DFT results

## ordered Sn0.5Ge0.5S [#31], sheared by +1.5% between the [001] and [010] axes
rev-vdW-DF2 results
remark: doubtful: the k-points may have missed a band edge, or a crossing of bands
conduction-band effective mass: 0.25 m₀

## CdSnO3 [#155], ε_biax = -1.5% in the (0001) plane
r²SCAN results
conduction-band effective mass: 0.20 m₀